the gas-phase ligand exchange Ru(acac)2(CO)2 + AlH3 → RuH(acac)(CO)2 + AlH2(acac), acac: acetylacetonate | transition-state theory with Eckart tunneling on r²SCAN-D4//ωB97X-D3(BJ) (ωB97X-V for some structures) (remark: not checked against measurements; one step's saddle wasn't found in DFT; overstated, as the saddle lies below the reactants) | log10 of the high-pressure-limit rate constant (cm³ molecule⁻¹ s⁻¹) at 100 °C: -9.4 | log10 of the high-pressure-limit rate constant (cm³ molecule⁻¹ s⁻¹) at 200 °C: -9.7 | log10 of the high-pressure-limit rate constant (cm³ molecule⁻¹ s⁻¹) at 300 °C: -10.1 | log10 of the high-pressure-limit rate constant (cm³ molecule⁻¹ s⁻¹) at 400 °C: -10.6
product complex of the gas-phase protolysis Ir(Me-amd)(CO)2 + HCOOH → Ir(HCOO)(CO)2 + HMe-amd, singlet; HMe-amd: N,N'-dimethylacetamidine, Me-amd: N,N'-dimethylacetamidinate | ωB97X-D3(BJ) | distance between the Ir and N atoms whose bond is broken in the reaction: 2.10 Å | Mayer bond order of the Ir–N bond broken in the reaction: 0.49 | distance between the H and O atoms whose bond is broken in the reaction: 3.10 Å | Mayer bond order of the H–O bond broken in the reaction: 0.00 | separation of the iridium and oxygen atoms between which the reaction forms a bond: 2.07 Å | bond order (Mayer) of the Ir–O bond formed on going from reactants to products: 0.51
fcc Ir asymmetric Σ75 grain boundary (3 4̄ 0)/(2 1̄1 10) (52.2°) with interstitial C, MLIP stability rank 113/160 (rank 1 most stable), solute coverage 0.9 atoms/nm² | RPBE (remark: not checked against measurements) | E_seg relative to the most stable site in bulk Ir (negative if bound): -0.35 eV
wurtzite zinc(II) oxide, (Al_Zn + Mg_Zn) complex, charge +1, Cs symmetry, local vibrational mode: the 7th highest of 9, in a phonon gap | r2SCAN meta-GGA (remark: its lab check passed, but had no case like this) | wave number within the harmonic approximation: 308 cm^-1 | vibrational frequency in the harmonic approximation with magnesium-26 rather than magnesium-24 in the defect center: 304 cm^-1